Computed values

Ca-substituted perovskite SrTiO3 (4 Ca on Sr sites per 8 formula units), one quasi-random cell, (001) film clamped to the lattice of SrMoO3, space group Pm, pseudocubic axes a ≤ b by GGA-PBEsol (remark: not checked against measurements; the perovskite cell's tilts and polarity may come from its cation order; for one orientation of the dopants; omits the quantum motion that keeps real SrTiO3 non-polar; includes local shifts around the defects) => mean Ti polar displacement ⟨ua⟩ 0.185 Å, mean polar off-centring of titanium along the b axis 0.122 Å, site-averaged Ti polar displacement δc 0.000 Å
anatase TiO2 with 4 F for O and 1 Ti vacancy in 8 formula units, lowest arrangement found, stress-free, space group P2, the ideal anatase cell's axes a ≤ b by GGA-PBEsol (remark: not checked against measurements; includes local shifts around the defects) => mean Ti polar displacement ⟨ua⟩ 0.010 Å, mean polar off-centring of titanium along the b axis 0.010 Å, site-averaged Ti polar displacement δc 0.000 Å, ionic polarization P_ion (nominal charges) 2.6 μC cm⁻²
perovskite CaTiO3 with 2 Al substituting for Ti and 1 O vacancy per 8 formula units, lowest-energy configuration found, zero stress, space group P1, pseudocubic axes with a ≤ b ≤ c by r2SCAN+rVV10 (remark: not checked against measurements; includes local shifts around the defects) => mean Ti polar displacement ⟨ua⟩ 0.019 Å, mean polar off-centring of titanium along the b axis 0.004 Å, site-averaged Ti polar displacement δc 0.010 Å
rutile-structured TiO2 with 1 dysprosium substituted for titanium and 1 interstitially incorporated hydrogen per 8 formula units, lowest in energy of the arrangements tried, relaxed to σij = 0, P1 space group, indexed on the ideal rutile cell with a ≤ b by GGA-PBEsol (remark: not checked against measurements; undoped rutile TiO2 comes out much too soft; includes local shifts around the defects) => mean Ti polar displacement ⟨ua⟩ 0.084 Å, mean polar off-centring of titanium along the b axis 0.054 Å, site-averaged Ti polar displacement δc 0.014 Å
rutile TiO2 with 1 Mg_Ti and 1 V_O per 8-f.u. cell, fully strained (110) epilayer on RuO2, lowest-energy configuration sampled, SG P1, axes as in ideal rutile, a ≤ b by r2SCAN+rVV10 (remark: not checked against measurements; for one orientation of the dopants; undoped rutile TiO2 comes out much too soft; includes local shifts around the defects) => mean Ti polar displacement ⟨ua⟩ 0.003 Å, mean polar off-centring of titanium along the b axis 0.003 Å, site-averaged Ti polar displacement δc 0.130 Å
rutile TiO2 with 2 Ga_Ti and 1 V_O per 8-f.u. cell, most energetically favorable configuration examined, (001) film with 0% biaxial misfit strain, symmetry Cm, ideal rutile parent-cell axes a ≤ b by r2SCAN+rVV10 (remark: not checked against measurements; functionals disagree on whether it's polar; undoped rutile TiO2 comes out much too soft; includes local shifts around the defects) => mean Ti polar displacement ⟨ua⟩ 0.060 Å, mean polar off-centring of titanium along the b axis 0.060 Å, site-averaged Ti polar displacement δc 0.068 Å, ionic polarization P_ion (nominal charges) 11.9 μC cm⁻²
TiO2:Al,Ta (rutile, 1 Al_Ti + 1 Ta_Ti in 8 f.u.), most stable configuration found, (101)-oriented film pseudomorphic on RuO2, P1 symmetry, axes of the ideal rutile cell by GGA-PBEsol (remark: not checked against measurements; for one orientation of the dopants; undoped rutile TiO2 comes out much too soft; includes local shifts around the defects) => mean Ti polar displacement ⟨ua⟩ 0.024 Å, mean polar off-centring of titanium along the b axis 0.023 Å, site-averaged Ti polar displacement δc 0.036 Å, ionic polarization P_ion (nominal charges) 7.9 μC cm⁻²
(La, Al) co-doped Ruddlesden-Popper Sr4Ti3O10 (1 La on Sr sites and 1 Al on Ti sites per 2 formula units), lowest arrangement found, stress-free, space group C2, the ideal Ruddlesden-Popper cell's axes a ≤ b by LDA (remark: not checked against measurements; includes local shifts around the defects) => mean Ti polar displacement ⟨ua⟩ 0.000 Å, mean polar off-centring of titanium along the b axis 0.000 Å, site-averaged Ti polar displacement δc 0.005 Å